H-terminated Ge(111) (one H per surface Ge atom), band of the symmetric Hf-N stretch of N bonded to two C and Hf (mixed with the rock of CH3 bonded to N; symmetric N-C stretch of CH3 bonded to N; one mode per cell) at the reacting site after the step Ge-H* + Hf(NMe2)4 → Ge-Hf(NMe2)3* + HNMe2, supercell cross-section 1.2 nm² | r²SCAN+rVV10 (remark: the product may have lower forms) | harmonic wavenumber 538 cm-1 | harmonic wavenumber with D in place of H 476 cm-1
hexagonal cobalt metal (P6<sub>3</sub>/mmc, hexagonal), close-packed ledges of alternating A and B character on the (0001) surface plane, (01-18) vicinal, L<sub>t</sub> = 8.5 Å, two inequivalent monolayer steps in alternation, unreconstructed, Co with coordination number 10 inside 2.92 Å | DFT (PBEsol) | outward displacement from the bulk site (normal to the vicinal surface) 0.06 Å | mean change in its bond lengths from the bulk 0.0 % | centre of its occupied d states (relative to the Fermi level) -2.10 eV | atomic magnetic moment 1.68 μB